Calculated properties

## SiO2(101) surface (α-cristobalite) bearing 4.9 OH/nm² as single silanols, reaction O-SiH2Me* + O3 → O-SiHMe(OOOH)* (oxidant's insertion; following O-H* + SiH3Me → O-SiH2Me* + H2; the grafted Si is bonded to one O of the surface), lateral cell area of 1.63 nm²
transition-state theory on RPBE//r²SCAN+rVV10 results
remark: not checked against measurements; its electronic state is in doubt; one determinant describes ozone poorly
log10 of the number of barrier crossings per second per free site from the gas at 1 Torr, 100 °C: -2.2
log10 of the number of barrier crossings per second per free site from the gas at 1 Torr, 200 °C: -1.4
log10 of the number of barrier crossings per second per free site from the gas at 1 Torr, 300 °C: -0.9
log10 of the number of barrier crossings per second per free site from the gas at 1 Torr, 400 °C: -0.5

## β-Si3N4(0001) with 6.0 NH2 and 6.0 NH per nm², reaction N-Ti(NMe2)3* + N2H4 → N-Ti(NMe2)2(NHNH2)* + HNMe2 (co-reactant's ligand exchange; following N-H* + Ti(NMe2)4 → N-Ti(NMe2)3* + HNMe2; the grafted Ti is bonded to one NH of the surface), 1.50 nm² cell
transition-state theory on HSE06-D3(BJ)//r²SCAN+rVV10 with a ωB97M-V cluster correction results
remark: r2SCAN+rVV10 missed its lab check on barriers
log10 of the number of barrier crossings per second per free site from the gas at 1 Torr and 100 °C: -4.0
log10 of the number of barrier crossings per second per free site from the gas at 1 Torr and 200 °C: -2.8
log10 of the number of barrier crossings per second per free site from the gas at 1 Torr and 300 °C: -1.9
log10 of the number of barrier crossings per second per free site from the gas at 1 Torr and 400 °C: -1.3
common logarithm of the rate coefficient in s⁻¹ for reaction from the adsorbed state at T = 100 °C: 0.1
common logarithm of the rate coefficient in s⁻¹ for reaction from the adsorbed state at T = 200 °C: 2.8

## Si(100)-(2×1), with one H on each dimer atom, etch step (*Si)2(*SiH)SiH + CF3(g) → (*Si)2(*SiH)Si• + CHF3(g) (CF3• taking H), 1.18 nm² cell
transition-state theory on HSE06-D3(BJ)//r²SCAN+rVV10 with a CCSD(T) cluster correction results
remark: this method missed its lab check on barriers; semilocal DFT tends to lower or remove radicals' barriers
decadic logarithm of the barrier-crossing frequency per vacant site in s⁻¹ from the gas at 1 Torr and 25 °C: 2.0
decadic logarithm of the barrier-crossing frequency per vacant site in s⁻¹ from the gas at 1 Torr and 250 °C: 2.3
decadic logarithm of the barrier-crossing frequency per vacant site in s⁻¹ from the gas at 1 Torr and 600 °C: 2.7
common logarithm of the rate coefficient in s⁻¹ for crossing the barrier from the adsorbed state at 25 °C: 10.5

## Ge(111) with one H bonded to every outermost Ge atom, etch step (*Ge)3Ge(CH3) + HF(g) → (*Ge)2GeF(CH3) + *GeH (HF breaking the Ge-Ge back bond), A = 1.25 nm² per surface cell
transition-state theory on ωB97M-V//r²SCAN+rVV10 results
remark: r2SCAN+rVV10 missed its lab check on barriers
common logarithm of the reaction frequency per free site in s⁻¹ at 25 °C, gas supplied at 1 Torr: -31.4
common logarithm of the reaction frequency per free site in s⁻¹ at 250 °C, gas supplied at 1 Torr: -16.7
common logarithm of the reaction frequency per free site in s⁻¹ at 600 °C, gas supplied at 1 Torr: -8.9
log10 of the unimolecular rate constant in s⁻¹ at 25 °C, adsorbed state to transition state: -24.1